formula & space group & system & measured & functional & remark & electron affinity (EA) [eV] \\
\hline
ordered W0.5Mo0.5O3 & Pm, No. 6 & sheet, 1L & - & PBEsol & doubtful & 7.03 \\
zinc-blende InSb & F-43m & (110) surface, 18.8 Å film & electron affinity 4.59 eV (single crystal, (110) face, photoelectric threshold minus gap) & PW91 & - & 4.11 \\
ordered In0.25Ga0.25Al0.5N(0 1 0) surface & Cm, No. 8 & t_film = 4.8 Å & - & LDA & - & 4.53 \\
YLuO3 (yttrium lutetium oxide) & P-3m1, No. 164 & (11-20) slab, t_film = 5.4 Å & - & PBE & - & 1.85 \\
cubic K2SiF6(1 1 0) surface & - & t_film = 11.4 Å & - & PBE & - & 1.40 \\
InGaAs2 & P3m1 & (11-20) surface, 8.3 Å film & - & r2SCAN & - & 3.81 \\
ordered Ga0.5Al0.5Sb0.5As0.5(11-20) surface & R3m, No. 160 & t_film = 6.3 Å & - & LDA & - & 4.89 \\
ordered Hf0.5Zr0.5Se0.5S2.5 & - & sheet & - & HSEsol & - & 4.58 \\
Bi2Te3 (bismuth telluride) & R-3m, No. 166 & sheet, N = 2 layers & Bi2Te3 (R-3m): electron affinity 5.2 eV & vdW-DF-C09 & - & 4.40 \\
Hf6S10TeSe & - & sheet & - & PBE & - & 5.00 \\
ordered InSb0.5As0.5(0 1 0) surface & Cm, No. 8 & t_film = 6.7 Å & - & r2SCAN & - & 4.47 \\
IrSbTe(1 0 0) surface & Pca21, No. 29 & t_film = 6.4 Å & - & PBE & - & 4.36 \\
ordered AlTe0.5Se0.5 & - & neutral V_{Te} center in a sheet, calculated in a cell of 36 atoms & - & r2SCAN & doubtful & 4.18 \\
hexagonal ZnTe(11-20) surface & P63mc, No. 186 & t_film = 8.7 Å & ZnTe (F-43m): electron affinity 3.5 eV (300 K) & PBEsol & - & 3.44 \\
Na3HF2 & C2/m & (100) surface, 5.0 Å film & - & PBE & - & 1.08 \\
InAl2P3 (indium aluminum phosphide) & Imm2, No. 44 & (0 1 0) slab, t_film = 11.9 Å & - & r2SCAN & - & 4.40 \\